At the r2SCAN+rVV10 level, ZnPtF₆(112̄0)/TiO₂(100) (P4₂/mnm) shows a work of separation W_sep of 0.912 J m⁻², a shortest distance across the interface of 1.89 Å and an interfacial dipole shift of 0.589 eV.
According to r2SCAN+rVV10, Ama2 Sr2SnS4(100) on P42/mnm MnO2(100) has a work of separation W_sep of 0.484 J m⁻², a shortest distance across the interface of 2.39 Å and an interfacial dipole shift of -2.49 eV.
According to r2SCAN+rVV10, C2/c BiVO4(010) on I-42m Zr3GeO8(001) has a work of separation W_sep of 2.06 J m⁻², a shortest distance across the interface of 2.22 Å and an interfacial dipole shift of 0.0996 eV.
At the r2SCAN+rVV10 level, NaCl(100)/BeTe(100) shows a work of separation W_sep of 0.509 J m⁻², a shortest distance across the interface of 2.12 Å and an interfacial dipole shift of -2.99 eV.
According to r2SCAN+rVV10, Ti(101̄0)/CaO(100) (remark: this method failed a lab check: work of separation) has a work of separation W_sep of 1.49 J m⁻².
At the r2SCAN+rVV10 level, NaCl(100)/ZnSe(100) shows a work of separation W_sep of 0.447 J m⁻², a shortest distance across the interface of 2.61 Å and an interfacial dipole shift of -1.35 eV.
At the r2SCAN+rVV10 level, the Ni(001)/Ti-terminated PbTiO₃(100) interface (remark: this method failed a lab check: a work of adhesion's change between two substrates) shows a work of separation W_sep of 2.04 J m⁻², a metal–substrate work of adhesion W_a (not exceeding 2σ_metal) of 2.04 J m⁻² and a contact angle of 107 degrees.
At the r2SCAN+rVV10 level, Rb₂SnCl₆(111)/Rb₂TeCl₆(111) shows a work of separation W_sep of 0.310 J m⁻², a shortest distance across the interface of 3.55 Å and an interfacial dipole shift of -0.000392 eV.
According to r2SCAN+rVV10, Mo(111)/Ti₅Si₃(0001) has a work of separation W_sep of 5.22 J m⁻², a shortest distance across the interface of 2.52 Å and a work function difference (Mo minus Ti₅Si₃) of 1.10 eV.
At the r2SCAN+rVV10 level, Ni(100)/NaF(100) (remark: this method failed a lab check: work of separation) shows a work of separation W_sep of 0.474 J m⁻².
At the r2SCAN+rVV10 level, Ta₆S(001)/Fe₃Al₂Si₄(010) shows a work of separation W_sep of 4.94 J m⁻², a shortest distance across the interface of 2.38 Å and a work function difference (Ta₆S minus Fe₃Al₂Si₄) of -0.167 eV.
At the r2SCAN+rVV10 level, YZn(110)/AlN(112̄0) (remark: this method failed a lab check: work of separation) shows a work of separation W_sep of 1.82 J m⁻².
At the r2SCAN+rVV10 level, WC(101̄0)/Be(0001) shows a work of separation W_sep of 4.29 J m⁻², a shortest distance across the interface of 1.73 Å and a work function difference (WC minus Be) of 0.0744 eV.
At the r2SCAN+rVV10 level, BaHfN₂(001)/Ba₂ZnN₂(001) shows a work of separation W_sep of 1.57 J m⁻², a shortest distance across the interface of 2.65 Å and an interfacial dipole shift of 0.246 eV.
According to r2SCAN+rVV10, YPO₄(110)/ZnO(112̄0) has a work of separation W_sep of 0.731 J m⁻², a shortest distance across the interface of 1.98 Å and an interfacial dipole shift of 0.391 eV.
At the r2SCAN+rVV10 level, SnF₄(001)/HgF₂(110), coincidence cell 2 shows a work of separation W_sep of 0.173 J m⁻², a shortest distance across the interface of 2.65 Å and an interfacial dipole shift of -0.175 eV.
At the r2SCAN+rVV10 level, F-43m CuI(110) on R-3m RbYS2(10-14) shows a work of separation W_sep of 0.519 J m⁻², a shortest distance across the interface of 2.16 Å and an interfacial dipole shift of 1.71 eV.
According to r2SCAN+rVV10, Fm-3m CdO(100) on P4/nmm BiOF(001) has a work of separation W_sep of 0.646 J m⁻², a shortest distance across the interface of 2.43 Å and an interfacial dipole shift of -0.216 eV.
According to r2SCAN+rVV10, MnO(100)/cubic GaN(100) has a work of separation W_sep of 2.17 J m⁻², a shortest distance across the interface of 2.02 Å and an interfacial dipole shift of -0.686 eV.
At the r2SCAN+rVV10 level, F-43m NdPdBi(110) on I-42d ZnCN2(110) shows a work of separation W_sep of 0.871 J m⁻², a shortest distance across the interface of 2.29 Å and an interfacial dipole shift of -1.02 eV.
According to r2SCAN+rVV10, Fm-3m NaBr(110) on P-421m AgYTe2(100) has a work of separation W_sep of 0.416 J m⁻², a shortest distance across the interface of 2.77 Å and an interfacial dipole shift of -2.17 eV.
According to r2SCAN+rVV10, BaF₂(111)/KPrO₂(0001) has a work of separation W_sep of 0.176 J m⁻², a shortest distance across the interface of 2.80 Å and an interfacial dipole shift of 0.452 eV.
At the r2SCAN+rVV10 level, ZnTe(110)/RbLuSe₂(101̄4) shows a work of separation W_sep of 0.381 J m⁻², a shortest distance across the interface of 2.49 Å and an interfacial dipole shift of 0.974 eV.
At the r2SCAN+rVV10 level, ZnTe(111)B/Li₂Se(111), coincidence cell 3 shows a work of separation W_sep of 0.677 J m⁻², a shortest distance across the interface of 2.34 Å and an interfacial dipole shift of 1.48 eV.
According to r2SCAN+rVV10, PdSi(111)/ZnTe(110) (remark: this method failed a lab check: work of separation) has a work of separation W_sep of 0.912 J m⁻².
At the r2SCAN+rVV10 level, R-3c Al2O3(01-12) on P-31m SrSb2O6(11-20), fit 2 shows a work of separation W_sep of 1.57 J m⁻², a shortest distance across the interface of 1.80 Å and an interfacial dipole shift of -0.355 eV.
At the r2SCAN+rVV10 level, AlF₃(101̄4)/trigonal SiO₂(011̄1) shows a work of separation W_sep of 1.14 J m⁻², a shortest distance across the interface of 1.60 Å and an interfacial dipole shift of 1.61 eV.
According to r2SCAN+rVV10, Na₂O(111)/Ca₄P₂O(101) has a work of separation W_sep of 0.763 J m⁻², a shortest distance across the interface of 2.26 Å and an interfacial dipole shift of -1.84 eV.
At the r2SCAN+rVV10 level, CrO₂(100)/Ag(100) shows a work of separation W_sep of 1.55 J m⁻², a shortest distance across the interface of 2.18 Å and a work function difference (CrO₂ minus Ag) of 2.14 eV.
At the r2SCAN+rVV10 level, Pm-3m KMgF3(100) on Fm-3m CaS(100), fit 2 shows a work of separation W_sep of 0.528 J m⁻², a shortest distance across the interface of 2.41 Å and an interfacial dipole shift of 0.0274 eV.
At the r2SCAN+rVV10 level, Pt(111)/ZnTe(110), coincidence cell 2 (remark: this method failed a lab check: work of separation) shows a work of separation W_sep of 1.84 J m⁻².
At the r2SCAN+rVV10 level, CuInSe₂(103)/Cu₂CdGeSe₄(103) shows a work of separation W_sep of 1.25 J m⁻², a shortest distance across the interface of 2.38 Å and an interfacial dipole shift of 0.379 eV.